{"compound": "monoclinic CsS2Sb", "space_group": "P21/c", "method": "DFT-r2SCAN", "shear elastic modulus [GPa]": 8, "elastic modulus [GPa]": 22}
{"compound": "trigonal MgTe5Zn4", "space_group": "P3m1", "method": "DFT-HSE06", "computed Eg [eV]": 2.17}